First-principles data

When Y_Si in alpha-quartz SiO2 (charge +1, spin 1, about C1 symmetry, nucleus: O with 1 Si at 1.59 Å and 1 Y at 2.06 Å, 2.59 Å from the atom with the most spin) is calculated with r2SCAN on HSE06 geometries (remark: a lower, rearranged state exists), the ¹⁷O quadrupole coupling constant is -2.52 MHz and the local spin population from Voronoi analysis is 0.074 electrons.
We ran RPBE//rev-vdW-DF2 on the reaction CH3CH(CH3)NCHCHNC(CH)CH3* → CH3C(CH)NCHCHNC(CH3)CH3* + H* on Al/Ni-terminated NiAl(110) and found that its activation energy from the adsorbed reactant is 1.14 eV.
We ran rev-vdW-DF2 on the TaN(10-11) surface reaction CH3OH* → CH2OH* + H* (ε phase, N-terminated slab) and found that its C-H bond length in the transition state (breaking bond) is 1.35 angstrom, its imaginary frequency of the transition state (magnitude, rigid slab) is 842 cm-1, its Q_ads^TS (Bader, net) is -0.32 e and its ΔZPE‡ (forward) is -0.14 eV.
We ran PBEsol on HSE06 geometries on Co_Si in Si (charge -1, spin 1, about Cs symmetry, nucleus: Si with 1 Co at 2.33 Å and 3 Si at 2.34 to 2.37 Å, 2.33 Å from the atom with the most spin) (remark: rough, as it's sensitive to the k-mesh; the isotropic part lacks core polarization) and found that its ²⁹Si isotropic hyperfine coupling constant is 7.85 MHz and its A_dip(²⁹Si) (A∥ = A_iso + 2A_dip) is -1.14 MHz.
When a near-interface Si dangling bond (Ge, O and Si back bonds) with extra Br in HfO2/SiO2/Si0.75Ge0.25(001) (Si0.75Ge0.25 strained to Si) (0.6 Å into the Si0.75Ge0.25 from interface 1, its upper (001) face against SiO2) is calculated with HSE06 (remark: one site in one model), the total spin magnetic moment (q = 0) is 0.00 μB, the length of the shortest bond formed by the Br atom, with Si, charge state 0 is 2.245 angstrom and the intrinsic atomic orbital charge, Br atom, q = 0 is -0.20 e.
We ran PBE0-D3(BJ)//ωB97X-D3(BJ) on electron-impact cracking of CoCl(CO)3 gas to CoCl(CO)2⁺ + CO + 2e⁻ (remark: not checked against measurements; a ground state's spin is unsure) and found that its 0 K thermochemical threshold energy is 9.61 eV.
We ran LAK on r2SCAN geometries on SnO2 (P42/mnm) with W on 4.17% of the Sn sites (1.1×10²¹ cm⁻³) (periodic array of neutral dopants, at the undoped r2SCAN lattice, no spin-orbit coupling) (remark: the same calculation in HSE06 missed its lab check; dopant states pin the Fermi level, so the carrier count is an estimate) and found that its c-axis electron conductivity mass of the pristine host under equivalent rigid-band n-type doping is 0.314 m0 and its optical mass tensor component normal to c for undoped host bands rigidly filled to the same electron density is 0.383 m0.
When the gas-phase reaction Ru(allyl)2 → Ru(allyl) + allyl is calculated with a collision-limit estimate on CCSD(T)//PBE0-D3(BJ) (remark: not checked against measurements; a ground state's spin is unsure; the program warned about an electronic state), the upper-limit estimate of log10(k∞ / s⁻¹) at T = 200 °C is -16.5, the upper-limit estimate of log10(k∞ / s⁻¹) at T = 300 °C is -10.2 and the upper-limit estimate of log10(k∞ / s⁻¹) at T = 400 °C is -5.8.
We ran rev-vdW-DF2//r2SCAN+rVV10 on gaseous Al(OCH3)3 (remark: only r2SCAN+rVV10 has a lab check's verdict) and found that its energy change on forming the dimer from two monomers, per dimer is -2.58 eV.
We ran PBEsol on r2SCAN geometries on Cu substituting for Ta at the (0001) stacking fault in tantalum silicide TaSi2 (P6_222) (displacement vector 1/6[2-1-10]) (remark: not checked against measurements; a lower structure may be missing) and found that its E_seg at the site nearest the fault plane, negative for binding is 0.313 eV and its E_seg at the most stable site near the fault, negative for binding is -0.100 eV.
We ran LDA on a rutile cell of 8 TiO2 formula units in which germanium replaces 1 of the titanium atoms (coherent epitaxial (101) film on IrO2 substrate, space group P-1, parent rutile axes, single-domain state at 0 K, strain held fixed) (remark: the same calculation in r2SCAN+rVV10 missed its lab check; undoped rutile TiO2 comes out much too soft) and found that its secant permittivity along the film normal between ±1 MV/cm is 164, its P_ind normal to the film (E = 1 MV/cm) is 14.39 μC cm⁻² and its electrostatic energy density stored at 1 MV/cm along the film normal is 6.86 J/cm³.
We ran r2SCAN on an In atom (bonded to 6 O; 3.53 Å from the defect) at an O vacancy holding one H (charge -1; as H on metal; the missing O was bonded to 1 In, 1 Ga and 1 Zn; nearest metals In at 1.8 Å, Zn at 1.9 Å, Ga at 2.1 Å, In at 2.7 Å and In at 3.5 Å) in amorphous InGaZnO4 (a-InGaZnO4) (remark: not checked against measurements; a learned potential made the glass; it may ionize in a larger cell; metals trap two of the electrons, and in HSE06 such forms are almost never as stable as charge +1; without the cell's charged background, about 0.2 eV higher per unit of positive charge; with the core hole its sign may differ) and found that its initial-state chemical shift of the In 1s binding energy from its mean in the defect-free film is -0.27 eV and its initial-state ΔBE(In 1s) vs. the same atom without the defect is -0.08 eV.
When a single Mo adatom on Pd_1ML/Mo(110) (pseudomorphic) is calculated with r2SCAN+rVV10 (remark: not checked against measurements; functionals disagree on its spin; the added element's arrangement is assumed), the hopping barrier along the easiest diffusion direction is 0.309 eV and the adatom–surface atom exchange barrier, Eex is 0.754 eV.
We ran PBE0-D3(BJ) on r2SCAN+rVV10 geometries on one Cl2 molecule in non-crystalline silicon oxycarbide containing 9 atom % C but no H (simulation cell Si42C10O64) (lowest-energy solute site in one amorphous cell, centred 3.08 Å from the nearest atom of the solute-free host, minimum solute–host separation r(Cl–O) = 2.71 Å) (remark: not checked against measurements; the glass is a bond-switching model; for the intact gas, which may also react with the glass) and found that its solution energy (relative to the free gas, negative if bound) is -0.61 eV.
We ran r2SCAN + spin-orbit coupling + Boltzmann transport with a constant mean free path on the lithium strontium germanide LiSrGe2 (Pnma) (r2SCAN-optimized geometry with lattice parameters b < a < c) (remark: the same calculation in r2SCAN missed its lab check; a component's sign depends on the scattering that is assumed; so anisotropic that a polycrystal's value can lie far from the mean) and found that its ordinary Hall coefficient R0 at 295 K in a weak field parallel to a (negative for electron-like carriers) is -5.89 ×10⁻¹⁰ m³/C, its 295 K ordinary Hall coeff. (low field, B along b, − for electrons, + for holes) is -7.54 ×10⁻¹⁰ m³/C, its ordinary weak-field Hall coefficient at 295 K with the field along the c axis (negative for electron-like carriers) is -0.846 ×10⁻¹⁰ m³/C and its direction-averaged initial slope dρ_H/dB of the ordinary Hall resistivity at 295 K (negative if electron-like) is -4.76 ×10⁻¹⁰ m³/C.
When the band of the bend of GeH bonded to three Ge (2 modes per cell) at the reacting site before the step Ge-H* + SiMe3(NMe2) → Ge-NMe2* + SiHMe3 on H/Ge(100)-(2×1) at 1 ML coverage (one H on each dimerized Ge) (lateral cell size 1.3 nm²) is calculated with PBEsol (remark: not checked against measurements), the absolute IR intensity A per cell (E-field perpendicular to the surface) is 0.2 km/mol.
When the reaction MoCl5 → MoCl4* + Cl* at a full inhibitor layer of aniline (bound by aniline + OH* → C6H6N* + H2O; 2.3 per nm²) on hydroxylated monoclinic ZrO2(-111) facet bearing 4.5 bridging OH groups per square nanometer (supercell area 1.33 nm², p_gas = 10 Pa) is calculated with transition-state theory on r2SCAN+rVV10 (remark: not checked against measurements; an unconfirmed saddle; other bonds change too; with estimated vibrations), the log10 of the prefactor of the reaction from the adsorbed state in s⁻¹ at 400 °C is 13.2 and the log10 of the rate constant from the adsorbed state in s⁻¹ at 400 °C is 10.2.
When solid Ni(C12H28NP2SeTe)2 (C12H28NP2SeTe has SMILES CC(C)P(=[Se])(N=P([Te-])(C(C)C)C(C)C)C(C)C) (1 formula unit per primitive cell of the P-1 molecular crystal) is calculated with r2SCAN+rVV10//rev-vdW-DF2 (remark: the same calculation in rev-vdW-DF2 missed its lab check on differences between like compounds), the magnitude of the static lattice energy (vibrations neglected) is 222.2 kJ/mol and the molar sublimation enthalpy Δ_subH_m(298 K) is 220.4 kJ/mol.
We ran r2SCAN ΔSCF on r2SCAN+rVV10 geometries on an N atom (bonded to 2 C and Si, and to Al of the surface) of intact adsorbed SiH3(NiPr2) on a-Al2O3 with F coverage of 7.2 nm⁻² (adsorbed at an areal density of 0.90/nm²) (remark: not checked against measurements; one small patch, and a learned potential made the glass; the surface is metastable, as it has a lower form; a bond of the surface opens) and found that its ΔEB(N 1s) relative to gaseous SiH3(NiPr2) (reference N bound to 2 C and Si) is 2.32 eV, its initial-state part of the N 1s shift (relative to N bonded to 2 C and Si in gaseous SiH3(NiPr2)) is 3.42 eV and its final-state (screening) part of the N 1s shift (relative to N bonded to 2 C and Si in gaseous SiH3(NiPr2)) is -1.10 eV.
We ran LAK on delta-Ni3Ta (relaxed using the r2SCAN functional, a the shortest axis and b the longest) and found that its Sharvin conductance per unit area through the (111) plane is 0.532 ×10¹⁵ S/m².
When a C atom (bonded to 2 H and 2 C; one of 2 alike) of intact adsorbed BuNH2 on a-Si3N4 with 4.3 NH2/nm² and 4.3 NH/nm² (adsorbed at an areal density of 0.86/nm²) is calculated with HSE06 ΔSCF on r2SCAN+rVV10 geometries (remark: its lab check passed, but had no case like this; one small patch, and a learned potential made the glass; the surface is metastable, as it has a lower form; a bond of the surface opens), the BE(C 1s) relative to E_vac of the surface prior to adsorption (single-line experimental calibration) is 290.11 eV.
When dissociative ionization of gas-phase AsBr2 by electron impact to give AsBr⁺ + Br + 2e⁻ is calculated with ωB97M-V//ωB97X-D3(BJ) (remark: not checked against measurements), the 0 K thermochemical threshold energy is 11.21 eV.
We ran LAK on r2SCAN geometries on an O vacancy (charge +1; the missing O was bonded to 2 In and 1 Zn; nearest metals In at 2.1 Å, In at 2.3 Å, Zn at 2.3 Å, In at 3.0 Å and In at 3.2 Å) in amorphous In-Ga-Zn oxide (In:Ga:Zn = 2:1:3) (remark: not checked against measurements; a learned potential made the glass; this form is never the stable one in HSE06) and found that its square root of the second central moment of the full EPR spectrum due to In, Ga and H hyperfine interactions is 343.7 mT, its rms width of the whole ESR spectrum from In, Ga and H hyperfine coupling with the dominant nucleus omitted is 15.8 mT and its spin PR (fraction of the ~160-atom supercell) is 0.048.
When the reaction Ta((CH3)3CN)(N(CH3)2)3(g) + 3 Al(CH3)3(g) → Al3Ta(s) + CH3C(CH2)CH3(g) + 3 CH3NCH2(g) + 5/4 C2H4(g) + HCN(g) + 3/2 H2(g) + 11/2 CH4(g) is calculated with r2SCAN+rVV10//rev-vdW-DF2 (remark: this method missed its lab check, putting depositions too far uphill), the reaction energy without zero-point or thermal corrections is 4.15 eV, the Gibbs free energy of reaction at 200 °C and 1 bar partial pressure of each gas is -1.73 eV, the Gibbs free energy of reaction at 300 °C and 1 bar partial pressure of each gas is -2.82 eV and the Gibbs free energy of reaction at 400 °C and 1 bar partial pressure of each gas is -3.90 eV.
When Pt_Hf in ordered Hf0.5Zr0.5O2 (Pc) (μ_tot(q = 0) = 0 μB, μ_tot(q = -1) = 1 μB) is calculated with DD-r2SCAN (remark: the host also self-traps holes; such values missed their lab check), the vertical emission energy for radiative capture of a hole by the defect in charge state -1 is 1.53 eV and the E_opt (vertical), hole photoionization to the valence band from charge 0 is 5.03 eV.
We ran B2GP-PLYP-D3(BJ)//ωB97X-D3(BJ) on the gas-phase dissociative electron attachment e⁻ + Sn(O)H → SnO + H⁻ (remark: not checked against measurements) and found that its 0 K thermochemical threshold energy is -0.15 eV.
We ran r2SCAN-D4/SMD//B3LYP-D4 on the cleavage of the Si–N bond by HF in water for the Si(CH3)3-NHSiH3 cluster model of SiCN (explicit solvation by 3 further H2O, 1 mol dm⁻³ etchant, by an associative mechanism) (remark: this method missed its lab check; ωB97M-V's Si-N barriers are far below those from measured etch rates) and found that its Gibbs free energy barrier at 25 °C (largest rise from the reactants or any preceding minimum) is 45.4 kJ/mol and its log10 of the Eyring rate constant per bond (s⁻¹) at 25 °C and 1 M etchant is 4.8.
We ran r2SCAN on H interstitial in amorphous In-Ga-Zn-O (In:Ga:Zn = 1:4:1) (simulation cell of 174 atoms, sample ID 6, Fermi level at the conduction band bottom, energies vs. ½H2) (remark: a learned potential made the glass; not checked against measurements; includes a lasting rearrangement of the glass) and found that its lowest formation energy over all sites for a hydroxyl next to two trapped electrons at charge -1 is -0.19 eV.
When a Ga atom (neighbours O at 1.82, 1.86 and 1.87 Å; nearest metal Ga at 2.80 Å; 1.78 Å from the defect) at an O vacancy holding one H (charge 0; as H on metal; the missing O was bonded to 2 Ga and 1 Zn; nearest metals Ga at 1.6 Å, Ga at 1.8 Å, Zn at 2.1 Å, Ga at 3.2 Å and Ga at 3.3 Å) in amorphous Ga-Zn-O with Ga:Zn = 2:1 is calculated with r2SCAN (remark: a learned potential made the glass; this form is never the stable one in HSE06), the atomic s spin population ρs in the PAW sphere is 0.043 electrons, the p-projected spin density integrated over the atomic PAW sphere is 0.069 electrons and the d-projected spin population within the atomic PAW sphere is 0.017 electrons.
When the conversion of surface-bound Zn(C2H5) and RuCl4 into surface-bound Zn(C2H5)Cl and RuCl3 on Ru(0001) is calculated with rev-vdW-DF2 (remark: this method missed its lab check; DFT didn't follow the whole path; a reactant or product has no intact minimum), the activation barrier with respect to the separately adsorbed reactants is 2.91 eV.
We ran PBEsol (partly with r2SCAN force constants) + T-matrix and Boltzmann transport on C_O in cubic In2O3 (charge state -1, 1 unpaired electron, free-carrier scattering neglected, defect concentration 1 × 10²⁰ cm⁻³) (remark: the same calculation in r2SCAN missed its lab check on dopants that give free carriers; the defect's scattering is probably a little low; leaves out scattering by the defect's spin or reorientation; the change in the bonds probably reaches beyond the atoms calculated) and found that its drop in κ_lat at room temperature is 11 % and its additional thermal resistivity at room temperature is 9.7 m K/kW.
When polar orthorhombic (Pca21) HfO2 with Zr on 50% of the cation sites, with the dopants filling adjacent cation planes in turn, normal to the polar phase's b axis (stress-free, Hf16Zr16O64 cell) is calculated with r2SCAN+rVV10, the mean static k value at fixed strain is 22.9, the εa at fixed strain (static, long axis) is 20.0, the static dielectric tensor component ε22 at constant strain is 24.8 and the low-frequency dielectric constant along [001], the polar axis, at constant strain is 23.9.